Simulation summary

| crystal | space group | case | method | remark | result |
|---|---|---|---|---|---|
| (0001) surface of β-Si3N4 with 6.0 NH2 nm⁻² and 6.0 NH nm⁻² | - | etch step (*N)2(*NH)Si(NH2) + HF(g) → (*N)2SiF(NH2)···*NH2 (HF adding across the Si-N back bond (to *NH), with a neighbouring group of the surface as the proton's relay), 1.50 nm² cell | transition-state theory on HSE06-D3(BJ)//r²SCAN+rVV10 | r2SCAN+rVV10 missed its lab check on barriers | log10 r (r in s⁻¹ per free site) from the gas phase at 1 Torr, 250 °C -5.4; log10 r (r in s⁻¹ per free site) from the gas phase at 1 Torr, 600 °C -2.4; log10 of the rate constant (s⁻¹) from the adsorbed state at 25 °C -12.5; log10 of the rate constant (s⁻¹) from the adsorbed state at 250 °C -1.9; log10 of the rate constant (s⁻¹) from the adsorbed state at 600 °C 3.8 |
| Mo_W defect in a free-standing 2H-WS2 monolayer | - | - | r²SCAN+rVV10 | a lower bound, as the guest's own compounds aren't counted; not checked against measurements | formation energy of the neutral defect, W-rich, relative to body-centred cubic Mo -0.25 eV; formation energy of the neutral defect, S-rich, relative to body-centred cubic Mo -2.80 eV |
| GaCl3/NiSi(010), clean surface, Pnma setting (b shortest) | - | coverage 0.89 per nm², reacted: split into GaCl2 (on Ni and Si) and Cl (on Si), 1 Ga-Cl bond opened | vdW-DF2 | not checked against measurements; the thin slab distorts; counts from the monomer, though the vapour can be largely dimers; the surface is metastable, as it has a lower form; other products may be lower | E_ads for reactive adsorption from the gas phase (negative if exothermic) -2.05 eV |
| Al2O3 on InGaZnO4 (both amorphous) | - | O atom (bonded to 1 H at 0.98 Å, 1 Ga at 1.91 Å and 1 Zn at 1.92 Å; bonded to the added H; 1.7 Å into the amorphous InGaZnO4 from the interface) at an O vacancy with added 2 H (charge +4; 1.8 Å into the amorphous InGaZnO4 from the interface) in a stack | r²SCAN ΔSCF on HSE06 geometries | atoms' shifts narrowly missed their lab check; one small model of the interface; includes a wider rearrangement of the stack; atoms move off their sites; the passivant doesn't stay bonded at the defect; the defect has rebonded away from its first site | O 1s chemical shift relative to the same atom in the absence of the defect 3.36 eV |
| the gas-phase reaction SiCl4 → SiCl3 + Cl | - | - | a collision-limit estimate on CCSD(T)//PBE0-D3(BJ) | not checked against measurements | upper limit of log10 k∞ (k∞ in s⁻¹) at 200 °C -32.0; upper limit of log10 k∞ (k∞ in s⁻¹) at 300 °C -23.3; upper limit of log10 k∞ (k∞ in s⁻¹) at 400 °C -17.2 |
| clean α-Al2O3(0001) | - | Al atom (bonded to 3 C, and to O and Al of the surface) of intact adsorbed AlEt3, coverage 0.73 per nm² | r²SCAN ΔSCF on r²SCAN+rVV10 geometries | its lab check passed, but had no case like this; at best metastable, as a reacted form is lower | Al 2p3/2 relative binding energy (substrate line set to zero) -0.34 eV; Al 2p3/2 CLS in the initial-state approximation, relative to the substrate peak -0.24 eV; core-hole screening contribution to the Al 2p3/2 BE shift relative to the substrate signal -0.10 eV |
| the gas-phase dissociative ionization e⁻ + MnOCl → MnO⁺ + Cl + 2 e⁻ | - | - | B2GP-PLYP-D3(BJ)//ωB97X-D3(BJ) | not checked against measurements | thermodynamic threshold (T = 0 K) 12.29 eV |
| non-crystalline SiO2 with free OH at an areal density of 1.4 nm⁻² | - | etch step (*O)3Si(OH) + HF(g) → (*O)2SiF(OH) + *OH (HF breaking the Si-O back bond), at the Si that starts bonded to O at 1.62, O at 1.63, O at 1.65 and O at 1.66 Å, whose 1.66 Å bond breaks, 1.45 nm² cell | HSE06-D3(BJ)//r²SCAN+rVV10 with a CCSD(T) cluster correction | r2SCAN+rVV10 missed its lab check on barriers; one patch of a glass that a learned potential made; one site of one small amorphous model; the surface is metastable, as it has a lower form | barrier height ΔE‡ above the adsorbed pre-reaction complex 0.91 eV; ΔE‡ measured from the separated reactants 0.56 eV; reverse activation barrier 2.49 eV |
| cubic Co2NiS4 | Fd-3m | r2SCAN structure | PBEsol + Boltzmann transport with a constant mean free path | the same calculation in r2SCAN missed its lab check | ordinary Hall coefficient R_0 in the weak-field limit at 295 K (negative for electron-like carriers) -6.25 ×10⁻¹⁰ m³/C |
| gaseous SiMe2(NEt2) | - | name: (diethylamido)dimethylsilicon | binary-encounter-Bethe (BEB) theory on Hartree-Fock orbitals with an ωB97M-V threshold | not checked against measurements | peak electron-impact total ionization cross section (TICS) 22.1 Å²; electron energy at the ionization cross section maximum 72 eV |
| gaseous Cr(CO)5 | - | name: pentacarbonylchromium | ωB97M-V//ωB97X-D3(BJ) | - | C 2p component of the MO hosting the attached electron after geometry relaxation of the anion 41 %; Cr 3d component of the MO hosting the attached electron after geometry relaxation of the anion 30 %; O 2p component of the MO hosting the attached electron after geometry relaxation of the anion 19 %; fraction of the relaxed anion's excess-electron orbital outside the occupied free-atom shells 5 %; r.m.s. radius of the attached electron's orbital in the geometry-optimised anion 2.0 angstrom |
| gaseous MgH(vinyl)⁻ | - | doublet, anion of: hydrido(vinyl)magnesium | ωB97X-D3(BJ) | - | ZPVE 1.206 eV; lowest harmonic frequency 145 cm^-1; largest harmonic wavenumber 3115 cm^-1 |
| the product complex of the gas-phase reaction WF6 + SiH(NH2)3 → WHF5 + SiF(NH2)3 | - | singlet; second reactant: a molecular model of a hydride on nitride; surface modeled: silicon nitride | ωB97M-V//ωB97X-D3(BJ) | not checked against measurements | enthalpy at 298 K with respect to the infinitely separated reactants -96.9 kJ/mol |
| gaseous Ir(N2)⁺ | - | triplet, cation of: (dinitrogen)iridium | B2GP-PLYP-D3(BJ)//ωB97X-D3(BJ) | the singlet is spin-contaminated, so the true gap is probably about twice this | electronic energy difference (singlet minus triplet) 0.26 eV |
| gaseous Ru(CO)3(N2) | - | name: tricarbonyl(dinitrogen)ruthenium | ωB97M-V//ωB97X-D3(BJ) | - | Ru 4d component of the MO emptied upon vertical ionization 78 %; Ru 5s component of the MO emptied upon vertical ionization 10 %; C 2p component of the MO emptied upon vertical ionization 6 %; O 2p component of the MO emptied upon vertical ionization 5 %; r_rms of the orbital vacated on vertical ionisation 1.4 angstrom |
| non-polar orthorhombic (Pbcn) HfO2 with Ge on 18.8% of the cation sites | - | stress-free, one quasi-random Hf26Ge6O64 cell | DFT-PBEsol | not checked against measurements | smallest of the three pseudocubic lattice parameters 4.839 angstrom; intermediate-length cell edge in the pseudocubic setting 5.103 angstrom; longest pseudocubic lattice constant 5.593 angstrom |